Computed values

Task: estimate the DFT (PBEsol) result for a (101) film of VCu$_2$ (film thickness ~10 Å, {331}-oriented with respect to the parent cubic axes, Au in place of the outermost Cu).
Answer: mean nearest-neighbour distance 2.463 angstrom, thickness between the outermost atoms 9.364 angstrom and substituent–host nearest-neighbor distance in the film 2.664 angstrom

Task: estimate the DFT (r2SCAN) result for the (100) surface of BaAgSi [Immm] (6.7-Å-thick slab).
Answer: mean nearest-neighbour distance 2.751 angstrom, height difference between the highest and lowest nuclei in the film 4.424 angstrom and shortest interatomic distance d$_{min}$ 2.233 angstrom

Task: estimate the DFT (r2SCAN) result for the (10-10) surface of La3RhPt2In3 [P-62m] (19.9 Å film).
Answer: mean nearest-neighbour distance 2.889 angstrom, height difference between the highest and lowest nuclei in the film 18.48 angstrom and shortest interatomic distance d$_{min}$ 2.751 angstrom

Task: estimate the DFT (PBEsol) result for the (110) surface of VTiSi4 [F222] (4.0 Å film).
Answer: mean nearest-neighbour distance 2.484 angstrom, height difference between the highest and lowest nuclei in the film 2.334 angstrom and shortest interatomic distance d$_{min}$ 2.438 angstrom

Task: estimate the DFT (r2SCAN) result for the (11-20) surface of ScPdSi [P-6m2] (10.6-Å-thick slab).
Answer: mean nearest-neighbour distance 2.548 angstrom and height difference between the highest and lowest nuclei in the film 8.571 angstrom

Task: estimate the hybrid DFT (HSE06) result for the (11-20) surface of Zr$_3$N$_4$ [R-3m] (5.1-Å-thick slab).
Answer: mean nearest-neighbour distance 2.072 angstrom, height difference between the highest and lowest nuclei in the film 3.866 angstrom and shortest interatomic distance d$_{min}$ 1.985 angstrom

Q: What does DFT (PBEsol) give for the (100) surface of MnFeSi$_2$ [P2$_1$] (13.3-Å-thick slab)?
A: The mean nearest-neighbour distance is 2.275 angstrom, the height difference between the highest and lowest nuclei in the film is 11.95 angstrom and the shortest interatomic distance d$_{min}$ is 2.246 angstrom.

Task: estimate the DFT (PBEsol) result for the (100) surface of trirutile LiNbWO$_6$ (7.0-Å-thick slab).
Answer: mean nearest-neighbour distance 1.837 angstrom, height difference between the highest and lowest nuclei in the film 6.880 angstrom and shortest interatomic distance d$_{min}$ 1.751 angstrom

Q: What does DFT (r2SCAN) give for the (110) surface of MnAl [Pm-3m] (6.2 Å film)?
A: The mean nearest-neighbour distance is 2.621 angstrom, the height difference between the highest and lowest nuclei in the film is 4.499 angstrom and the shortest interatomic distance d$_{min}$ is 2.621 angstrom.

Task: estimate the DFT (r2SCAN) result for the (110) surface of VPt$_3$Zn$_2$ [P4/mmm] (7.8-Å-thick slab).
Answer: mean nearest-neighbour distance 2.605 angstrom, height difference between the highest and lowest nuclei in the film 6.297 angstrom and shortest interatomic distance d$_{min}$ 2.533 angstrom

Q: What does DFT (r2SCAN) give for the (100) surface of Au$_6$Ag$_2$Zn$_3$ [C2/m] (4.6-Å-thick slab)?
A: The mean nearest-neighbour distance is 2.655 angstrom, the height difference between the highest and lowest nuclei in the film is 3.527 angstrom and the shortest interatomic distance d$_{min}$ is 2.537 angstrom.

Q: What does DFT (r2SCAN) give for the (100) surface of CdZn$_3$O$_4$ [I-42m] (11.7-Å-thick slab)?
A: The mean nearest-neighbour distance is 1.939 angstrom, the height difference between the highest and lowest nuclei in the film is 11.46 angstrom and the shortest interatomic distance d$_{min}$ is 1.794 angstrom.

Task: estimate the hybrid DFT (HSE06) result for the (010) surface of CdHg$_2$S$_3$ [Imm2] (12.4-Å-thick slab).
Answer: mean nearest-neighbour distance 2.503 angstrom, height difference between the highest and lowest nuclei in the film 10.70 angstrom and shortest interatomic distance d$_{min}$ 2.464 angstrom

Q: What does DFT (r2SCAN) give for the (110) surface of Nb$_5$Mo [P4/mmm] (6.9-Å-thick slab)?
A: The mean nearest-neighbour distance is 2.768 angstrom, the height difference between the highest and lowest nuclei in the film is 4.593 angstrom and the shortest interatomic distance d$_{min}$ is 2.710 angstrom.

Q: What does DFT (PBEsol) give for the (10-10) surface of Ta$_2$VFe$_3$ [P6$_3$/mmc] (12.6-Å-thick slab)?
A: The mean nearest-neighbour distance is 2.454 angstrom, the height difference between the highest and lowest nuclei in the film is 11.29 angstrom and the shortest interatomic distance d$_{min}$ is 2.213 angstrom.

Q: What does DFT (r2SCAN) give for the (110) surface of YScAgCu [F-43m] (4.8-Å-thick slab)?
A: The mean nearest-neighbour distance is 2.685 angstrom, the height difference between the highest and lowest nuclei in the film is 3.004 angstrom and the shortest interatomic distance d$_{min}$ is 2.606 angstrom.

Q: What does DFT (r2SCAN) give for the (010) surface of Ca$_6$Pt$_5$Ag [Cmmm] (14.6-Å-thick slab)?
A: The mean nearest-neighbour distance is 2.942 angstrom, the height difference between the highest and lowest nuclei in the film is 12.66 angstrom and the shortest interatomic distance d$_{min}$ is 2.861 angstrom.

Q: What does DFT (PBEsol) give for the (101) surface of Hf$_2$MnB$_2$ [P4/mbm] (4.4-Å-thick slab)?
A: The mean nearest-neighbour distance is 2.071 angstrom, the height difference between the highest and lowest nuclei in the film is 3.393 angstrom and the shortest interatomic distance d$_{min}$ is 1.782 angstrom.

Task: estimate the DFT (r2SCAN) result for the (11-20) surface of PdAuCuSn$_2$ [P3m1] (4.4-Å-thick slab).
Answer: mean nearest-neighbour distance 2.661 angstrom, height difference between the highest and lowest nuclei in the film 2.959 angstrom and shortest interatomic distance d$_{min}$ 2.639 angstrom

Task: estimate the DFT (r2SCAN) result for the (110) surface of TiNb2Mo [Fm-3m] (4.5 Å film).
Answer: mean nearest-neighbour distance 2.602 angstrom, height difference between the highest and lowest nuclei in the film 2.254 angstrom and shortest interatomic distance d$_{min}$ 2.561 angstrom

Q: What does DFT (r2SCAN) give for the (100) surface of RhPdAs [P4/nmm] (5.8 Å film)?
A: The mean nearest-neighbour distance is 2.417 angstrom, the height difference between the highest and lowest nuclei in the film is 4.064 angstrom and the shortest interatomic distance d$_{min}$ is 2.378 angstrom.

Task: estimate the DFT (r2SCAN) result for the (100) surface of CePtSi [I41md] (10.2 Å film).
Answer: mean nearest-neighbour distance 2.597 angstrom, height difference between the highest and lowest nuclei in the film 8.354 angstrom and shortest interatomic distance d$_{min}$ 2.359 angstrom

Task: estimate the DFT (r2SCAN) result for the (100) surface of YRh$_2$B$_2$C [I4/mmm] (5.6-Å-thick slab).
Answer: mean nearest-neighbour distance 1.883 angstrom, height difference between the highest and lowest nuclei in the film 3.775 angstrom and shortest interatomic distance d$_{min}$ 1.455 angstrom

Q: What does DFT (r2SCAN) give for the (10-10) surface of Ti$_2$Si [P-62m] (5.9-Å-thick slab)?
A: The mean nearest-neighbour distance is 2.567 angstrom, the height difference between the highest and lowest nuclei in the film is 4.351 angstrom and the shortest interatomic distance d$_{min}$ is 2.510 angstrom.

Q: What does r2SCAN+D3(BJ) give for a sheet of HfSeTe [C2/m] (3 layers)?
A: The mean nearest-neighbour distance is 2.736 angstrom, the thickness between the outermost atoms is 16.72 angstrom and the mean spacing of neighbouring layers is 6.568 angstrom.

Task: estimate the r2SCAN+D3(BJ) result for a sheet of UO$_2$F$_2$ [R-3m] (3L).
Answer: mean nearest-neighbour distance 2.021 angstrom, thickness between the outermost atoms 13.78 angstrom and mean spacing of neighbouring layers 5.142 angstrom

Task: estimate the DFT (r2SCAN) result for the (110) surface of Mg2AuAg [Fm-3m] (13.8 Å film).
Answer: mean nearest-neighbour distance 2.803 angstrom, height difference between the highest and lowest nuclei in the film 11.72 angstrom and shortest interatomic distance d$_{min}$ 2.726 angstrom

Task: estimate the DFT (PBEsol) result for the (0001) surface of Zn$_6$InGa$_8$ [R-3] (9.4-Å-thick slab).
Answer: mean nearest-neighbour distance 2.583 angstrom, height difference between the highest and lowest nuclei in the film 8.573 angstrom and shortest interatomic distance d$_{min}$ 2.540 angstrom

Q: What does DFT (PBEsol) give for the (101) surface of WCo3Al2 [P4/mmm] (10.5 Å film)?
A: The mean nearest-neighbour distance is 2.422 angstrom, the height difference between the highest and lowest nuclei in the film is 9.689 angstrom and the shortest interatomic distance d$_{min}$ is 2.368 angstrom.

Q: What does DFT (r2SCAN) give for the (11-20) surface of MgTi$_2$C [R-3m] (7.7-Å-thick slab)?
A: The mean nearest-neighbour distance is 2.290 angstrom, the height difference between the highest and lowest nuclei in the film is 6.149 angstrom and the shortest interatomic distance d$_{min}$ is 1.962 angstrom.

Q: What does DFT (r2SCAN) give for the (11-20) surface of Hf$_4$GaSnN$_2$ [P-6m2] (6.4-Å-thick slab)?
A: The mean nearest-neighbour distance is 2.300 angstrom, the height difference between the highest and lowest nuclei in the film is 5.550 angstrom and the shortest interatomic distance d$_{min}$ is 2.078 angstrom.

Q: What does hybrid DFT (HSE06) give for the (100) surface of Na$_2$InGaSe$_4$ [I-4] (6.7-Å-thick slab)?
A: The mean nearest-neighbour distance is 2.526 angstrom, the height difference between the highest and lowest nuclei in the film is 5.991 angstrom and the shortest interatomic distance d$_{min}$ is 2.308 angstrom.